Relaxed structures from a DFT study of the aqueous cleavage of the Si-N bond of Si(OH)3-NHSi(OH)3 (a cluster model of silicon nitride) by HF with HCl; 3 further explicit waters, its parts already together

They can include metastable forms and fragments. Learned potentials proposed many of the starting structures.

The reactants' complex (1 Cl, 1 F, 15 H, 1 N, 9 O and 2 Si atoms, singlet), relaxed in B3LYP-D4 in a continuum of water:
29
pbc="F F F"
O 1.714 -0.489 -1.43
Si 1.575 0.28 -0.017
O 0.964 1.769 -0.1
O 3.003 0.223 0.724
N 0.415 -0.727 1.001
Si -0.625 0.027 2.314
O -1.91 0.665 1.595
O -1.171 -1.212 3.212
O 0.276 1.105 3.101
F -1.549 2.04 -0.535
Cl 3.105 0.357 3.743
O -1.811 0.3 -2.193
O 0.394 0.428 -3.62
O -1.456 -1.903 -0.808
H 1.258 -0.157 -2.242
H 0.008 1.948 -0.333
H 3.083 0.31 1.715
H -0.244 -1.219 0.349
H -1.828 1.255 0.791
H -0.633 -1.571 3.934
H 1.206 0.885 3.4
H -1.726 1.083 -1.483
H -1.011 0.363 -2.802
H 0.959 -1.497 1.419
H -1.717 -0.569 -1.687
H 0.436 -0.128 -4.416
H 0.65 1.32 -3.909
H -2.258 -2.248 -0.382
H -1.107 -2.639 -1.338

The products' complex (1 Cl, 1 F, 15 H, 1 N, 9 O and 2 Si atoms, singlet), relaxed in B3LYP-D4 in a continuum of water:
29
pbc="F F F"
O -0.914 0.652 -2.333
Si -0.251 1.234 -0.979
O -0.107 2.83 -1.114
O 1.105 0.45 -0.576
N -1.435 0.927 0.376
Si -0.92 -2.862 -0.635
O 0.327 -3.289 0.3
O -0.513 -2.097 -2.002
O -2.011 -1.892 0.102
F -1.647 -4.246 -1.005
Cl 1.663 -1.061 1.968
O 0.811 3.836 1.164
O 0.108 1.615 2.683
O 2.004 -1.503 -2.42
H -0.918 -0.329 -2.411
H 0.271 3.303 -0.313
H 1.293 0.002 0.297
H -1.717 -0.074 0.417
H 0.777 -2.598 0.853
H 0.658 0.799 2.663
H -2.481 -2.216 0.887
H -1.038 1.185 1.309
H 0.654 3.102 1.803
H -0.251 1.67 3.582
H 1.94 -0.767 -1.775
H 1.771 3.979 1.17
H 2.655 -2.117 -2.044
H -2.3 1.472 0.257
H 0.465 -2.004 -2.225

An intermediate (1 Cl, 1 F, 15 H, 1 N, 9 O and 2 Si atoms, singlet), relaxed in B3LYP-D4 in a continuum of water:
29
pbc="F F F"
O 1.83 -0.142 1.079
Si 1.827 0.061 -0.527
O 2.899 -0.931 -1.242
O 2.177 1.569 -1.01
N 0.215 -0.408 -1.18
Si -0.568 -2.19 -0.866
O -0.945 -1.684 0.697
O -1.619 -1.835 -2.105
O 0.945 -2.822 -1.188
F -1.241 -3.729 -0.585
Cl 0.678 3.89 0.349
O 0.495 1.718 2.545
O -1.652 2.006 -0.511
O -1.657 0.61 1.624
H 1.391 0.509 1.679
H 2.527 -1.832 -1.356
H 1.734 2.345 -0.578
H -0.49 0.301 -0.926
H -1.375 -2.368 1.234
H -2.256 -2.536 -2.303
H 1.009 -3.786 -1.129
H 0.268 -0.323 -2.203
H 0.668 1.968 3.466
H -0.86 1.013 2.106
H 0.586 2.539 1.995
H -2.457 2.458 -0.808
H -0.987 2.714 -0.323
H -1.77 1.193 0.783
H -1.37 -0.309 1.282

The reactants' complex (1 Cl, 1 F, 15 H, 1 N, 9 O and 2 Si atoms, singlet), relaxed in B3LYP-D4 in a continuum of water:
29
pbc="F F F"
O 0.936 -1.412 -2.996
Si 0.615 -1.138 -1.433
O -0.959 -1.169 -1.085
O 1.574 -1.985 -0.46
N 1.104 0.629 -1.323
Si 1.269 1.471 0.315
O 0.445 0.598 1.388
O 2.85 1.465 0.645
O 0.793 2.987 0.073
F -1.374 3.124 -1.413
Cl -2.428 0.918 2.21
O -2.54 1.127 -0.873
O -1.808 -2.03 1.204
O 0.867 -2.05 2.095
H 0.74 -2.268 -3.407
H -1.298 -1.538 -0.196
H 1.367 -2.096 0.512
H 2.002 0.75 -1.818
H -0.512 0.757 1.64
H 3.248 0.763 1.182
H -0.025 3.166 -0.459
H -1.901 2.222 -1.186
H -2.607 1.1 0.117
H 0.438 1.165 -1.902
H -2.004 0.331 -1.099
H -0.971 -2.235 1.67
H -2.111 -1.189 1.616
H 0.857 -1.074 2.182
H 1.435 -2.389 2.804
